First-principles data

N2O on MeCp-covered Ir(111) (MeCp coverage 1.9 nm⁻²), 1.61 nm² cell | rev-vdW-DF2 | Bader net charge Q_ads -0.81 e | change in surface work function after adsorption 0.28 eV | ω_max of the adsorbate (harmonic) 1504 cm⁻¹
amorphous InGaZnO4 surface model (OH coverage = 6.9 nm⁻²), band of the wag of CH2 bonded to C and Zn (mixed with the rock of CH3 bonded to C; one mode per cell) at the reacting site after the step O-H* + ZnEt2 → O-ZnEt* + C2H6, 1.2 nm² cell | DFT-PBEsol (remark: not checked against measurements; one small patch, and a learned potential made the glass; the product may have lower forms; rough, from few k-points) | IR band intensity per simulation cell (sum over both field directions parallel to the surface) 4.3 km/mol
slab model of the orthorhombic Pbcn Hf0.5Zr0.5O2 (100) surface (free-standing, 6 cation layers), indexed on a 4.9 × 5.7 × 5.2 Å cell, Hf and Zr in alternate planes, with 1 HF taken up on each face per 30 Å² cell | one-shot HSE06 on r2SCAN+rVV10 orbitals and geometries (remark: not checked against measurements; sensitive to the arrangement of H; the k-mesh can miss a band edge) | Eea relative to the bulk conduction-band edge (mean of both sides) 2.60 eV
InP (F-43m), recoiling P atom, bonded to 4 In, 144-atom cell at 0 K, kicked about 3° off [110], 33° from pointing at a bonded neighbour, on a line that passes 0.2 Å from the P atom 4.2 Å ahead, one trajectory after a recoil of 17.2 eV | r2SCAN molecular dynamics | PE at 4.38 fs, referenced to the perfect lattice 1.13 eV | PE at 5.5 fs, referenced to the perfect lattice 1.83 eV | PE at 7.84 fs, referenced to the perfect lattice 3.78 eV | PE at 11.73 fs, referenced to the perfect lattice 7.07 eV | PE at 17.72 fs, referenced to the perfect lattice 5.85 eV | PE at 26.26 fs, referenced to the perfect lattice 4.64 eV
ZnTe (F-43m), Ge on Zn's site, net spin 0 μB at charge +2 and 1 μB at charge +1 | DD-r2SCAN (remark: such values missed their lab check) | relaxation energy in charge state +2, from the equilibrium geometry of charge state +1 0.31 eV | SHR in charge state +2, from the geometry of charge state +1 19 | effective phonon energy at charge +2, +2/+1 configuration coordinate 15 meV | relaxation energy in charge state +1, from the equilibrium geometry of charge state +2 0.34 eV | SHR in charge state +1, from the geometry of charge state +2 22 | effective phonon energy at charge +1, +2/+1 configuration coordinate 15 meV
Ni atom inserted into amorphous TiSi2O6, mean over cells' lowest sites | r2SCAN+rVV10 on r2SCAN geometries (remark: not checked against measurements; a learned potential made the glass; an electronic state is unsure) | (+/0) thermodynamic transition level above the valence band edge 2.83 eV
rutile GeO2 (P42/mnm), interstitial Mo, in the lowest form on its migration path | DFT-PBEsol (remark: a rival form or path lies close; the supercell may bias an open shell's anisotropy; not checked against measurements) | lowest principal elastic dipole moment at charge +2 and EF = Ev (positive sign: defect expands the lattice) 38.7 eV | middle principal elastic dipole moment at charge +2, Fermi level at VBM (sign convention: positive expands the crystal) 43.9 eV | largest elastic dipole eigenvalue at charge +2, Fermi energy at the valence-band maximum (positive if the lattice expands) 50.2 eV
amorphous Ga2O3, Ga atom (bonded to 4 O; 3.52 Å from the defect) at an O vacancy with one H 2.9 Å away (charge -1; as H on metal; the missing O was bonded to 3 Ga; the metals nearest to the vacant site are Ga at 1.3 Å, Ga at 1.6 Å, Ga at 2.6 Å, Ga at 3.5 Å and Ga at 3.5 Å) | HSE06 on r2SCAN geometries (remark: such values missed their lab check; a learned potential made the glass; metals trap two of the electrons) | C_Q(⁷¹Ga) -22.2 MHz